DFT results

vdW-DF-C09 gives AuAgSn in P4/nmm, no. 129 an average DOS within approximately ±0.2 eV of the Fermi level of 0.330 states/eV per atom.

OFR2 gives V3W5 in Im-3m, no. 229 an average DOS within approximately ±0.2 eV of the Fermi level of 0.555 states/eV per atom.

HSEsol predicts that LiAuTe in F-43m, no. 216 has an average DOS within approximately ±0.2 eV of the Fermi level of 0.008 states/eV per atom.

MVS predicts that AgNiP in I4/mmm, no. 139 has an average DOS within approximately ±0.2 eV of the Fermi level of 0.643 states/eV per atom.